Computed values

We ran DFT (r2SCAN) on Zr2Nb2Rh in I4/mmm, No. 139 and found that its electron-phonon interaction constant λ_el-ph is 0.70, its share of the total EPC constant due to the three lowest-frequency phonon branches is 24 %, its superconducting transition temperature is 4.5 K, its superconducting critical temperature T_c (anisotropic calculation) is 5.1 K, its critical temperature T_c estimated with McMillan's equation is 4.8 K and its Allen–Dynes T_c is 5.0 K.
When CaAgF5 in P-1, No. 2 is calculated with DFT (r2SCAN) (remark: has imaginary modes; without LO-TO splitting), the maximum zone-center phonon frequency (no LO-TO splitting) is 599 cm-1.